Computed values

According to HSE, a La atom occupying a Zr lattice site next to a Si atom occupying a Hf lattice site in ordered Hf₀.₅Zr₀.₅O₂ (Pc) (ordered phase of the alloy, minimum-energy defect configuration at each q) (remark: not checked against measurements) has a ΔV_rel (q = -1, EF = EV) of 15.4 Å3, a relaxation volume (charge state -1, electron reservoir at the CBM) of 13.7 Å3, a rate of change of the formation energy with equibiaxial tensile strain in (001), charge -1, Fermi level at the top of the valence band of -320 meV/% and a strain coefficient of the formation energy for uniaxial stress along [100], tension positive, charge state q = -1, EF = VBM of -109 meV/%. According to DD-r²SCAN, a Si substitutional next to an interstitial F atom in Ge (lowest-energy structure taken separately for each charge) has a ΔV_rel (q = +1, EF = EV) of 15.2 Å3, a relaxation volume (charge state +1, electron reservoir at the CBM) of 23.0 Å3, a rate of change of the formation energy with equibiaxial tensile strain in (001), charge +1, Fermi level at the top of the valence band of -91 meV/%, a minimum ∂E_form/∂ε over orientations, uniaxial tension along [110] with lateral relaxation, charge state +1, Fermi level at Ev of -85 meV/% and a maximum strain derivative of the defect formation energy over orientations, uniaxial tension along [110], charge state +1, Fermi level at the VBM of -4 meV/%.